First-principles data

rev-vdW-DF2 run on CH2CN adsorbed on the Co/Si termination of CoSi(100) finished: shortest C–Co bond length between adsorbate and surface = 2.15 angstrom, shortest N–Co bond length between adsorbate and surface = 1.95 angstrom, length of the C–H bond in the adsorbed state = 1.10 angstrom, C-C bond length of the adsorbed species = 1.41 angstrom, length of the C–N bond in the adsorbed state = 1.18 angstrom
rev-vdW-DF2 run on CO on the Si-terminated (111) surface of CoSi2 precovered with 8.1 O/nm², A = 1.12 nm² (remark: the surface itself rearranges; the layer rearranges into a lower form than its reference; the layer has a lower arrangement that the search missed; the search may have missed a lower arrangement of the layer; may include a further rebuilding of the surface) finished: shortest C–Co bond length between adsorbate and surface = 1.75 angstrom, length of the C–O bond in the adsorbed state = 1.16 angstrom
rev-vdW-DF2 run on CH3N(C)CHCH2 adsorbed on the Al/Co termination of CoAl(110) finished: shortest C–Co bond length between adsorbate and surface = 1.85 angstrom, shortest C–Al bond length between adsorbate and surface = 2.43 angstrom, maximum C-N bond length within the adsorbate = 1.47 angstrom, C-C bond length of the adsorbed species = 1.34 angstrom
rev-vdW-DF2 run on CH3CH(C)NC(CH3)NCH(CH)CH3/Co(0001) adsorption system finished: shortest C–Co bond length between adsorbate and surface = 1.81 angstrom, shortest N–Co bond length between adsorbate and surface = 1.95 angstrom, maximum C-C bond length within the adsorbate = 1.54 angstrom, maximum C-N bond length within the adsorbate = 1.48 angstrom, length of the C–H bond in the adsorbed state = 1.15 angstrom